First-principles data

Within ωB97M-V//ωB97X-D3(BJ), gaseous W(tBu)Cl4 (name: (tert-butyl)tetrachlorotungsten) (remark: not checked against measurements) is found to have an adiabatic electron affinity EA_ad of 3.09 eV.
gaseous ZnMe(NEtMe) (name: (ethylmethylamido)(methyl)zinc) was studied in r2SCAN-D4//ωB97X-D3(BJ) (remark: not checked against measurements; the ion is at best metastable), where its adiabatic electron affinity EA_ad equals -0.26 eV and its vertical electron detachment energy of the anion equals 0.76 eV.
gaseous Ti(C5Me5)(OMe)2 (name: dimethoxo(pentamethylcyclopentadienyl)titanium) was studied in PBE0-D3(BJ)//ωB97X-D3(BJ) (remark: not checked against measurements; a ground state's spin is unsure; more diffuse functions might bind the anion more; the ion is at best metastable), where its adiabatic electron affinity EA_ad equals -0.17 eV and its vertical electron detachment energy of the anion equals -0.07 eV.
gaseous Si(SiH3)F3 (name: trifluoro(silyl)silane) was studied in CCSD(T)//ωB97X-D3(BJ) (remark: not checked against measurements; the ion is at best metastable), where its adiabatic electron affinity EA_ad equals -0.11 eV and its vertical electron detachment energy of the anion equals 1.39 eV.
Within ωB97M-V//ωB97X-D3(BJ), gaseous B(allyl)Me2 (name: (allyl)dimethylborane) (remark: not checked against measurements; the ion is at best metastable) is found to have an adiabatic electron affinity EA_ad of -0.68 eV and a vertical electron detachment energy of the anion of 1.32 eV.
Within PBE0-D3(BJ)//ωB97X-D3(BJ), gaseous CoI(CO) (name: carbonyliodocobalt) (remark: not checked against measurements) is found to have an adiabatic electron affinity EA_ad of 1.75 eV.
Within ωB97M-V//ωB97X-D3(BJ), gaseous GeMe2(NC4H8) (name: dimethyl(pyrrolidino)germanium) (remark: not checked against measurements) is found to have an adiabatic electron affinity EA_ad of 1.37 eV.
Within PBE0-D3(BJ)//ωB97X-D3(BJ), gaseous LiH (name: lithium hydride) (remark: this method's mean absolute error is over its lab check's limit; more diffuse functions might bind the anion more) is found to have an adiabatic electron affinity EA_ad of 0.44 eV.
Within r2SCAN-D4//ωB97X-D3(BJ), gaseous SiHFI2 (name: fluorodiiodosilane) (remark: not checked against measurements) is found to have an adiabatic electron affinity EA_ad of 1.35 eV and a vertical electron detachment energy of the anion of 2.62 eV.
gaseous Ti(SiH3)Cl2 (name: dichloro(silyl)titanium) was studied in ωB97M-V//ωB97X-D3(BJ) (remark: not checked against measurements), where its adiabatic electron affinity EA_ad equals 2.35 eV.
gaseous Si(iPr)F2 (name: difluoro(isopropyl)silicon) was studied in CCSD(T)//ωB97X-D3(BJ), where its adiabatic electron affinity EA_ad equals 1.70 eV.
gaseous Co(CO)(NO)(CNMe) (name: carbonyl(methyl isocyanide)(nitrosyl)cobalt) was studied in ωB97M-V//ωB97X-D3(BJ) (remark: not checked against measurements; the double hybrid and the other functionals disagree; spin-contaminated), where its adiabatic electron affinity EA_ad equals 0.97 eV and its vertical electron detachment energy of the anion equals 1.75 eV.